When the reaction Si-O + H2O → Si-OH + H-O of one molecule with one Si-O bond in amorphous-phase La$_2$Si$_2$O$_7$ (at one 1.61 Å bond picked for a low transition state, with the attacked Si bonded to 4 O, and the leaving O to 1 Si and 2 La at angles of 115° and 144° to the bond) is calculated with PBE0-D3(BJ) on r²SCAN+rVV10 geometries (remark: a learned potential made the glass; the highest of 2 saddles; the attacked bond doesn't fully break), the calculated zone-centre energy gap of the cell at the reaction's saddle point is 6.70 eV.

When Mg-substituted rutile TiO$_2$ (8-f.u. supercell, 1 Mg_Ti, 1 oxygen vacancy) (lowest arrangement found, (110) film clamped to the lattice of SnO2, space group P1) is calculated with DD-PBE0 on r²SCAN+rVV10 geometries (remark: not checked against measurements; for one orientation of the dopants), the calculated energy band gap is 4.00 eV.